Computed values

## ordered W0.25Mo0.75Te2 (space group No. 187)
DFT-LDA results
average electron effective mass: 0.54 m_0

## ordered In1.5Al0.5O3 (space group No. 146)
DFT (PBE) results
average electron effective mass: 0.19 m_0

## 4H-SiC (space group P63mc), +2% biaxial strain in the (0001) plane
DFT (PBE) results
remark: doubtful: the result may have an error that comes from the set-up or the analysis
average electron effective mass: 0.35 m_0
observed: unstrained SiC (4H, P63mc): electron mass 0.36 m_e (conductivity)

## TlScF4 (space group No. 123)
DFT (PBEsol) results
remark: doubtful
average electron effective mass: 0.56 m_0

## Al6P2As3Sb (space group No. 8)
DFT (r2SCAN) results
remark: doubtful
average electron effective mass: 0.32 m_0

## Cu3In2AlO6 (space group No. 12), biaxially strained by +1% in the (001) plane
DFT (PBE) results
average electron effective mass: 0.51 m_0

## Bi2FeAlO6 (space group No. 148), +2% biaxial (0001) strain at constant perpendicular cell length
DFT (PBE) results
remark: doubtful
average electron effective mass: 1.93 m_0

## CsPbIBr2 (space group P4/mmm)
DFT (r2SCAN) results
average electron effective mass: 0.19 m_0